Simulation summary

At the r2SCAN+rVV10 level, ordered KBr$_{0.75}$Cl$_{0.25}$ in Cmmm shows a m$_{h}$* (∥ c) of 2.5 m₀, a hole effective mass along b of 5.7 m₀ and an a-axis hole effective mass of 6.7 m₀.

According to HSE06, NaBeF$_{3}$ in C2/c has a computed electronic band gap of 9.54 eV.

According to r2SCAN, LaMg$_{6}$Ag$_{4}$ in P$\bar{6}$m2 has a mean Bader basin volume V$_{Bader}$ of La of 27.3 Å³, a mean Bader basin volume V$_{Bader}$ of Mg of 8.2 Å³ and a mean Bader basin volume V$_{Bader}$ of Ag of 40.2 Å³.

At the r2SCAN+rVV10 level, AuPS$_{4}$ in P$\bar{1}$ shows a 45 component of the elastic stiffness tensor in Voigt notation of -16.1 GPa, a 46 component of the elastic stiffness tensor in Voigt notation of -13.2 GPa and a 56 component of the elastic stiffness tensor in Voigt notation of 11.1 GPa.

At the r2SCAN level, La$_{2}$Ag$_{3}$Zn$_{4}$In in P$\bar{4}$m2 shows a 11 component of the elastic stiffness tensor in Voigt notation of 91.9 GPa, a 12 component of the elastic stiffness tensor in Voigt notation of 60.0 GPa, a 13 component of the elastic stiffness tensor in Voigt notation of 69.5 GPa, a 33 component of the elastic stiffness tensor in Voigt notation of 89.2 GPa, a 44 component of the elastic stiffness tensor in Voigt notation of 24.2 GPa and a 66 component of the elastic stiffness tensor in Voigt notation of 7.1 GPa.

At the r2SCAN+rVV10 level, ZrSe$_{2}$ in P6$_{3}$/mmc shows a mean atomic volume of 25.4 Å³/atom.

At the HSE06 level, AgCoF$_{4}$ in Cmmm shows a computed minimum direct energy gap of 2.25 eV.

At the r2SCAN + spin-orbit coupling level, BaCaHgP2 in Cmc21 shows a spin splitting of the valence band of 0.00 meV, a VB spin-splitting coefficient α of 0.27 eV Å and a spin splitting of the conduction band of 0.00 meV.